First-principles data

Sr₃Ni₂Ga₃ [C2/m, #12] / RPBE (remark: +0.99 eV on another face) / RPBE adsorption energy of H relative to that of OH 1.52 eV